Q: What does r²SCAN give for Al3Sc [Pm-3m] (L12 structure, in biaxial tension in (111), equal strains in the plane, free along its normal) (remark: past the first instability in r2SCAN)?
A: The volumetric strain under a biaxial strain of 24% is 38.6 % and the volumetric strain under a biaxial strain of 26% is 41.1 %.

Q: What does HSE give for In on Ga's site next to Li on Ga's site in wurtzite GaN [P63mc] (charge -1, spin 1/2, about Cs symmetry, nucleus: Ga with 4 N at 1.88 to 1.97 Å, 3.85 Å from the atom with the most spin, mean of 2 alike)?
A: The CQ(⁶⁹Ga) is -20.2 MHz, the EFG asymmetry parameter η is 0.06, the atomic spin population (Voronoi partitioning) is -0.001 electrons, the atomic p spin population ρp (PAW sphere) is -0.001 electrons and the d-projected spin magnetization within the atom's PAW sphere is 0.001 electrons.